Simulation summary

Calculations on a hydrogen interstitial (H_i) in cubic molybdenum in Im-3m, cubic (108-atom host supercell) with DFT (r2SCAN) (remark: not checked against measurements) yield a site preference energy over off-center H in a vacant Mo site (any replaced atom returned to the bulk) of 2.04 eV.

With DFT (r2SCAN), we obtain for a boron interstitial (B_i) in cubic copper in Fm-3m, cubic (108-atom host supercell) (remark: not checked against measurements; the lone B has another site of nearly the same energy) a site preference energy (by which it's more stable than B on Cu's site, with any replaced atom going to the bulk) of 0.07 eV.